Simulation summary

[PBE+D3(BJ)] Nb3VSe4Te4 (P3m1, No. 156), substitutional I on the Te site (site 3 of 4), 8.33% I: unit cell dimension a = 3.507 Å, length of lattice vector c = 25.34 Å, avg. dopant–NN distance (3 neighbors) = 2.787 Å, atomic volume change ΔΩ/Ω0 = 0.441 %